Simulation summary

Compound & Space group & System & expt. & Theory & Remark & Result \\
\hline
CrV2MoO6 & R3, rhombohedral & (0001) plane strained biaxially by -1.6% & - & PBEsol & - & volume 9.4 Å3/atom \\
Ba2CoCuN & P4/mmm & on the lattice of Ba2CoAuN & - & LAK & - & calculated band gap E_g 0.00 eV \\
TiCr2Co9 & P4/mmm, tetragonal & - & - & MACE-MPA-0 (machine-learned potential) & - & heat of formation -0.06 eV per atom \\
CGa4Cl6O & R3m, rhombohedral & - & - & r²SCAN+rVV10 & - & conduction-band effective mass 1.30 m_e \\
Pt2Ag3 & I4/mmm, tetragonal & - & - & optB88-vdW & - & volume 16.7 Å3/atom \\
Sc2TaNbO8 & Pnc2, orthorhombic & (001) plane strained biaxially by +2.4% & - & r²SCAN & doubtful: the result may have an error that comes from the set-up or the analysis & conduction-band effective mass 1.23 m_e \\
CaNi4O8 & R-3m, rhombohedral & - & - & LDA & - & magnetic moment per atom 0.13 μB/atom \\
PtAg3 & Pm-3m, cubic & at 8 GPa & - & TPSS & - & volume 15.7 Å3/atom \\
Ca3Ag2Sn2As4 & P-3m1, trigonal & +1% biaxial strain parallel to (0001), zero out-of-plane strain & - & r²SCAN+rVV10 & - & average nearest-neighbor distance ⟨d_NN⟩ 2.811 Å; minimum first-shell distance around Ag 2.525 Å; maximum first-shell Ag–neighbour separation r_max 2.525 Å \\
AuH4WNTe4 & I-4 & - & - & r²SCAN+D3(BJ) & - & heat of formation -0.14 eV per atom \\
Sr2MgGeN & P2_1/m, monoclinic & - & - & PET-OMat-S (machine-learned potential) & without LO-TO splitting & top zone-centre optical mode 495 cm⁻¹ \\
Ni7PtSn8 & P-3m1 & -2.25% uniaxial strain along [1-100] & - & HISS & - & volume 17.0 Å3/atom \\
Hf5ZrO3 & R3, rhombohedral & - & - & MS-B86bl & - & near-Fermi-level density of states (DOS, window half-width ≈ 0.2 eV) 0.234 states/eV per atom \\
Fe3CoPd4 & P4/mmm & - & - & PBEsol+DMFT & - & largest screened d-shell local moment in the paramagnetic phase 2.756 μB; maximum instantaneous local moment of a d shell 2.917 μB \\
W5Al & C2/m, monoclinic & - & - & r²SCAN & - & bulk modulus K 269 GPa \\
TaCo3Al2 & P4/mmm, tetragonal & - & - & PBEsol & - & elastic stiffness constant C33 337.4 GPa; elastic stiffness constant C44 135.5 GPa; polycrystalline Poisson's ratio ν (Hill average) 0.272; polycrystalline longitudinal sound velocity 6.191 km s⁻¹; polycrystalline shear wave velocity 3.467 km s⁻¹; Debye temperature from elastic constants 501.2 K \\
Sr4SeTe3 & Cmmm & +2.4% uniaxial strain along [100] & - & HSE06 & - & volume 36.2 Å3/atom \\
NbSi2 & Cmcm, orthorhombic & - & NbSi2 (hexagonal, P6222): density 5.7 g/cm³ (298 K) & r²SCAN & - & mass per unit volume 5.495 g/cc; average nearest-neighbor distance ⟨d_NN⟩ 2.516 Å; a-axis lattice constant 3.542 Å; lattice parameter b 14.26 Å; lattice parameter c 3.568 Å; mean distance between the niobium site and the 10 closest atoms 2.712 Å \\
Bi2O2ClBr & - & sheet, -2% biaxial strain in its plane & - & PBEsol & doubtful & EA 4.49 eV \\
CsY5S8 & C2/m & -3.6% biaxial strain in the (001) plane & - & r²SCAN & - & a-axis lattice constant 19.66 Å; lattice parameter b 3.856 Å; lattice parameter c 9.967 Å; mass per unit volume 3.771 g/cc; average nearest-neighbor distance ⟨d_NN⟩ 2.727 Å; minimum first-shell distance around Cs 3.714 Å \\
LiCu3 & Pm-3m, cubic & - & - & HSE12s & doubtful: the k-mesh, or the interpolation on it, may be too coarse & near-Fermi-level density of states (DOS, window half-width ≈ 0.2 eV) 0.284 states/eV per atom; Fermi-surface average of v_F 10.23 10⁵ m/s \\
Ir3GaGe2 & P6/mmm & on the lattice of Co3GaGe2 & - & r²SCAN & - & near-Fermi-level density of states (DOS, window half-width ≈ 0.2 eV) 0.418 states/eV per atom \\
SrMnF6 & P312, trigonal & - & - & PBEsol & doubtful & conduction-band effective mass 8.12 m_e \\
AgCu2S2O10 & C2/m, monoclinic & [010] axis strained uniaxially by -3% & - & r²SCAN & - & a-axis lattice constant 7.486 Å; lattice parameter b 6.344 Å; lattice parameter c 8.141 Å; mass per unit volume 4.308 g/cc; average nearest-neighbor distance ⟨d_NN⟩ 1.568 Å; minimum first-shell distance around S 1.454 Å \\
Mo3GaC2 & P6_3/mmc, hexagonal & same cell size and shape as Nb3GaC2 & - & r²SCAN & - & average nearest-neighbor distance ⟨d_NN⟩ 2.271 Å; average Mo-site bond length (first coordination sphere) 2.176 Å \\
ScNbNi4Al2 & P-6m2, hexagonal & - & - & PBEsol & - & elastic stiffness constant C33 243.4 GPa; elastic stiffness constant C44 53.25 GPa; polycrystalline Poisson's ratio ν (Hill average) 0.322; polycrystalline longitudinal sound velocity 6.118 km s⁻¹; polycrystalline shear wave velocity 3.138 km s⁻¹; Debye temperature from elastic constants 437.3 K \\
vacancy-ordered double perovskite Cs2SnCl6 & Fm-3m, cubic & - & - & WC & - & conduction-band effective mass 0.50 m_e \\
InNF & C2/m, monoclinic & - & - & TASK & - & conduction-band effective mass 1.70 m_e \\
SnGeBi4Te8 & Cm, monoclinic & [010] axis strained uniaxially by +1.5% & - & vdW-DF-C09 & - & E(ε) − E(0) 0.941 meV atom⁻¹; uniaxial stress (tension positive) 0.670 GPa \\
Co5Si6 & Immm, orthorhombic & - & - & HSE06 & - & magnetic moment per atom 0.31 μB/atom \\
InGa3AsBi3 & Amm2, orthorhombic & - & - & PBEsol & - & Hill shear modulus 18.66 GPa; VRH Young's modulus 49.09 GPa; polycrystalline Poisson's ratio ν (Hill average) 0.316; polycrystalline longitudinal sound velocity 3.163 km s⁻¹; polycrystalline shear wave velocity 1.642 km s⁻¹; Debye temperature from elastic constants 174.6 K \\
L10 TiRh & - & - & TiRh (phase not stated): formation enthalpy -143 kJ/mol (calorimetry at 1400 K, high-temperature mixing calorimetry) & HSE06 & - & heat of formation -0.90 eV per atom \\